First-principles data

PdCo<sub>2</sub>Pt<sub>5</sub>Ni<sub>2</sub> intermetallic in P2/m, under uniaxial strain of +2% in the [100] direction; r2SCAN+rVV10; near-Fermi-level density of states (DOS, window half-width ≈ 0.2 eV): 0.835 states/eV per atom; DOS spin polarization near E<sub>F</sub>: -50.98 %; highest spin moment of any atom: 2.220 Bohr magnetons; energy relative to the unstrained structure: 4.452 meV atom⁻¹; uniaxial tensile stress (negative in compression): 5.197 GPa
Mn<sub>3</sub>PtPdNi<sub>7</sub> intermetallic in Pmmm; SOGGA; V/N: 12 Å3/atom
C8H14O4 in P1, -1% biaxial strain in the (010) plane; HSE06+D3(BJ) (remark: doubtful: the cell may not be fully relaxed); calculated E<sub>g</sub>^dir: 6.891 eV; directionally averaged hole effective mass (harmonic mean): 3.333 m0
tantalum cobalt nickel silicide Ta<sub>4</sub>CoNi<sub>3</sub>Si<sub>4</sub> in Pmm2; HSE06; near-Fermi-level density of states (DOS, window half-width ≈ 0.4 eV): 0.311 states/eV per atom
strontium tin oxide SrSnO<sub>3</sub> in Imma, under uniaxial strain of +1.2% in the [010] direction; r²SCAN; electron effective mass: 0.33 m0
Zr<sub>2</sub>FeIn<sub>3</sub> intermetallic in P6<sub>3</sub>/mmc, lattice fixed to that of Zr<sub>2</sub>FeAl<sub>3</sub>; GGA-PBEsol; near-Fermi-level density of states (DOS, window half-width ≈ 0.4 eV): 0.812 states/eV per atom; DOS spin polarization near E<sub>F</sub>: 6.71 %; shear modulus (VRH average): 118.3 GPa; Hill Young's modulus E<sub>H</sub>: 305.7 GPa; elastic stiffness c11: 404.1 GPa; elastic stiffness c12: 183.4 GPa
CrB-type ScSi in Cmcm, +3% biaxial strain in the (100) plane, other dimensions held; PET-OMAD-S (machine-learned potential); energy relative to the unstrained structure: 23.39 meV atom⁻¹; direction-averaged in-plane stress σ<sub>ip</sub> (positive for tension): 6.746 GPa
MnCo<sub>8</sub>Pt<sub>2</sub>Pd intermetallic in Amm2; MACE-MPA-0 (machine-learned potential); V/N: 12 Å3/atom
Y<sub>2</sub>Au<sub>6</sub>Al intermetallic in C2/m; SCAN; near-Fermi-level density of states (DOS, window half-width ≈ 0.2 eV): 0.351 states/eV per atom
wadsleyite (Mg<sub>2</sub>SiO<sub>4</sub>) in Imma, (001) in-plane biaxial strain of +3.6%; HSE06; calculated energy gap: 6.2 eV [observed: unstrained Mg2SiO4 (forsterite, Pnma): band gap 7.8 eV]
BaRh<sub>2</sub>Sn intermetallic in R-3m; MACE-MPA-0 (machine-learned potential); V/N: 26 Å3/atom
Rb<sub>3</sub>SbSeTe<sub>3</sub> in R3m; GGA-PBEsol; elastic stiffness c44: 5.27 GPa